First-principles data

At the ωB97M-V/C-PCM//B3LYP-D4 with no outer waters level, the binding of C2O4²⁻ to [Ga(H2O)6]³⁺ in water to give [Ga(C2O4)(H2O)4]⁺ and 2 H2O (ligand, in any protonation state: oxalate) (remark: the same calculation in ωB97M-V/SMD missed its lab check) shows a log10 of the binding constant at 25 °C of 37.0.
At the LC-ωPBE-D3(BJ)/SMD//B3LYP-D4 with no outer waters level, [AuBr2(H2O)2]⁺ + Br⁻ ⇌ [AuBr3(H2O)] + H2O in water (remark: the same calculation in ωB97M-V/SMD missed its lab check; the method's mean absolute error on like measurements is 8.8 log units) shows a log10 of the binding constant at 25 °C of 19.6.
At the DLPNO-CCSD(T)/CBS//B3LYP-D4 plus ωB97M-V/SMD solvation with no outer waters level, [Co(H2O)6]³⁺(aq) + C2H4NO2⁻(aq) ⇌ [Co(C2H4NO2)(H2O)4]²⁺(aq) + 2 H2O (ligand, in any protonation state: glycinate) (remark: the same calculation in ωB97M-V/SMD missed its lab check; the method's mean absolute error on like measurements is 9.5 log units) shows a log10 of the binding constant at 25 °C of 35.8.
At the r²SCAN-D4/SMD//B3LYP-D4 with no outer waters level, the aqueous equilibrium [Cu(C2H3N3)(H2O)2]⁺ + C2H3N3 ⇌ [Cu(C2H3N3)2]⁺ + 2 H2O (ligand, in any protonation state: 1,2,4-triazole) (remark: the same calculation in ωB97M-V/SMD missed its lab check; the method's mean absolute error on like measurements is 8.8 log units) shows a log10 of the binding constant at 25 °C of 4.8.
At the ωB97M-V/SMD//B3LYP-D4 with 12 explicit outer waters level, the reaction [Sc(HO2)2(H2O)4]⁺ + HO2⁻ ⇌ [Sc(HO2)3(H2O)3] + H2O in water (ligand, in any protonation state: peroxide) (remark: this method missed its lab check; the method's mean absolute error on like measurements is 1.8 log units) shows a log10 of the binding constant at 25 °C of 3.2 and a standard Gibbs energy of reaction at 25 °C of -18.1 kJ/mol.
At the r²SCAN-D4/SMD//B3LYP-D4 with no outer waters level, the binding of C7H3NO4²⁻ to [Ru(H2O)6]³⁺ in water to give [Ru(C7H3NO4)(H2O)3]⁺ and 3 H2O (ligand, in any protonation state: dipicolinate) (remark: the same calculation in ωB97M-V/SMD missed its lab check; the method's mean absolute error on like measurements is 8.8 log units) shows a log10 of the binding constant at 25 °C of 41.0.
At the r²SCAN-D4/SMD//B3LYP-D4 with 12 explicit outer waters level, the binding of HPO4²⁻ to [Bi(H2O)8]³⁺ in water to give [Bi(H2PO4)(OH)(H2O)4]⁺ and 3 H2O (ligand, in any protonation state: phosphate) (remark: the same calculation in ωB97M-V/SMD missed its lab check; the method's mean absolute error on like measurements is 1.9 log units) shows a log10 of the binding constant at 25 °C of 4.0.
According to ωB97M-V/SMD//B3LYP-D4 with no outer waters, the aqueous equilibrium [La(H2O)9]³⁺ + H2PO4⁻ ⇌ [La(H2PO4)(H2O)8]²⁺ + H2O (ligand, in any protonation state: phosphate) (remark: this method missed its lab check; the method's mean absolute error on like measurements is 8.1 log units) has a log10 of the binding constant at 25 °C of 4.1 and a standard Gibbs energy of reaction at 25 °C of -23.1 kJ/mol.
According to LC-ωPBE-D3(BJ)/SMD//B3LYP-D4 with no outer waters, the aqueous equilibrium [Al(H2O)6]³⁺ + C2O4²⁻ ⇌ [Al(C2O4)(H2O)4]⁺ + 2 H2O (ligand, in any protonation state: oxalate) (remark: the same calculation in ωB97M-V/SMD missed its lab check; the method's mean absolute error on like measurements is 8.8 log units) has a log10 of the binding constant at 25 °C of 24.0.
According to PBE0-D3(BJ)/SMD//B3LYP-D4 with 12 explicit outer waters, the displacement of 2 H2O from [TeCl4(H2O)2] by Cl⁻ to yield [TeCl5]⁻ in water (remark: the same calculation in ωB97M-V/SMD missed its lab check; the method's mean absolute error on like measurements is 2.2 log units) has a log10 of the binding constant at 25 °C of 0.1.
According to r²SCAN-D4/SMD//B3LYP-D4 with 12 explicit outer waters, the complexation equilibrium [Ni(H2O)6]²⁺ + CH3O3S⁻ ⇌ [Ni(CH3O3S)(H2O)5]⁺ + H2O in water (ligand, in any protonation state: methanesulfonate) (remark: the same calculation in ωB97M-V/SMD missed its lab check; the method's mean absolute error on like measurements is 1.9 log units) has a log10 of the binding constant at 25 °C of 3.3.
According to DLPNO-CCSD(T)/CBS//B3LYP-D4 plus ωB97M-V/SMD solvation with no outer waters, the complexation equilibrium [Pd(H2O)4]²⁺ + C2H3O2⁻ ⇌ [Pd(C2H3O2)(H2O)3]⁺ + H2O in water (ligand, in any protonation state: acetate) (remark: the same calculation in ωB97M-V/SMD missed its lab check; the method's mean absolute error on like measurements is 9.5 log units) has a log10 of the binding constant at 25 °C of 16.0.
According to PBE0-D3(BJ)/SMD//B3LYP-D4 with 12 explicit outer waters, [Ga(H2O)6]³⁺(aq) + C3H10N2(aq) ⇌ [Ga(C3H10N2)(H2O)4]³⁺(aq) + 2 H2O (ligand, in any protonation state: 1,3-diaminopropane) (remark: the same calculation in ωB97M-V/SMD missed its lab check; the method's mean absolute error on like measurements is 2.2 log units) has a log10 of the binding constant at 25 °C of 10.8.
According to r²SCAN-D4/SMD//B3LYP-D4 with 12 explicit outer waters, the aqueous-phase ligand exchange equilibrium [Ga(H2O)6]³⁺ + CH4N2S ⇄ [Ga(CH4N2S)(H2O)5]³⁺ + H2O (ligand, in any protonation state: thiourea) (remark: the same calculation in ωB97M-V/SMD missed its lab check; the method's mean absolute error on like measurements is 1.9 log units; a structure keeps a stray imaginary mode) has a log10 of the binding constant at 25 °C of -3.4.
At the ωB97M-V/SMD//B3LYP-D4 with no outer waters level, the aqueous-phase ligand exchange equilibrium [Cr(NH3)5(H2O)]³⁺ + NH3 ⇄ [Cr(NH3)6]³⁺ + H2O (remark: this method missed its lab check; the method's mean absolute error on like measurements is 8.1 log units) shows a log10 of the binding constant at 25 °C of 4.7 and a standard Gibbs energy of reaction at 25 °C of -26.8 kJ/mol.
According to DLPNO-CCSD(T)/CBS//B3LYP-D4 plus ωB97M-V/SMD solvation with no outer waters, the aqueous equilibrium [Zn(H2O)6]²⁺ + NH3 ⇌ [Zn(NH3)(H2O)5]²⁺ + H2O (remark: the same calculation in ωB97M-V/SMD missed its lab check; the method's mean absolute error on like measurements is 9.5 log units) has a log10 of the binding constant at 25 °C of 5.4.
According to ωB97M-V/SMD//B3LYP-D4 with 12 explicit outer waters plus a DLPNO-CCSD(T) correction found without them, the binding of H2P2O7²⁻ to [Ga(H2O)6]³⁺ in water to give [Ga(H2P2O7)(H2O)4]⁺ and 2 H2O (ligand, in any protonation state: pyrophosphate) (remark: the same calculation in ωB97M-V/SMD missed its lab check; the method's mean absolute error on like measurements is 2.3 log units) has a log10 of the binding constant at 25 °C of 6.7.
At the r²SCAN-D4/SMD//B3LYP-D4 with no outer waters level, [MnCl(H2O)5]⁺ + Cl⁻ ⇌ [MnCl2(H2O)4] + H2O in water (remark: the same calculation in ωB97M-V/SMD missed its lab check; the method's mean absolute error on like measurements is 8.8 log units) shows a log10 of the binding constant at 25 °C of 6.4.
According to ωB97M-V/C-PCM//B3LYP-D4 with no outer waters, the aqueous complexation reaction [Mn(H2O)6]2+ + C2H3N3 = [Mn(C2H3N3)(H2O)5]2+ + H2O (ligand, in any protonation state: 1,2,4-triazole) (remark: the same calculation in ωB97M-V/SMD missed its lab check) has a log10 of the binding constant at 25 °C of 2.4.
According to r²SCAN-D4/SMD//B3LYP-D4 with 12 explicit outer waters, ligand substitution in aqueous medium according to [Cu(H2O)4]⁺ + C4H4NO2⁻ → [Cu(C4H4NO2)(H2O)] + 3 H2O (ligand, in any protonation state: succinimidate) (remark: the same calculation in ωB97M-V/SMD missed its lab check; the method's mean absolute error on like measurements is 1.9 log units; a structure keeps a stray imaginary mode) has a log10 of the binding constant at 25 °C of 11.1.
At the LC-ωPBE-D3(BJ)/SMD//B3LYP-D4 with no outer waters level, the complexation equilibrium [Zn(H2O)6]²⁺ + C2H2N3⁻ ⇌ [Zn(C2H2N3)(H2O)5]⁺ + H2O in water (ligand, in any protonation state: 1,2,3-triazole) (remark: the same calculation in ωB97M-V/SMD missed its lab check; the method's mean absolute error on like measurements is 8.8 log units) shows a log10 of the binding constant at 25 °C of 9.9.
According to ωB97M-V/SMD//B3LYP-D4 with 12 explicit outer waters, the aqueous equilibrium [Cd(H2O)7]²⁺ + C6H4O2²⁻ ⇌ [Cd(C6H4O2)(H2O)3] + 4 H2O (ligand, in any protonation state: catecholate) (remark: this method missed its lab check; the method's mean absolute error on like measurements is 1.8 log units) has a log10 of the binding constant at 25 °C of 10.5 and a standard Gibbs energy of reaction at 25 °C of -60.0 kJ/mol.
According to ωB97M-V/C-PCM//B3LYP-D4 with no outer waters, the displacement of H2O from [HfCl5(H2O)]⁻ by Cl⁻ to form [HfCl6]²⁻ in water (remark: the same calculation in ωB97M-V/SMD missed its lab check) has a log10 of the binding constant at 25 °C of 3.4.
According to PBE0-D3(BJ)/SMD//B3LYP-D4 with no outer waters, the aqueous equilibrium [VF6]⁻ + F⁻ ⇌ [VF7]²⁻ (remark: the same calculation in ωB97M-V/SMD missed its lab check; the method's mean absolute error on like measurements is 8.8 log units) has a log10 of the binding constant at 25 °C of -9.2.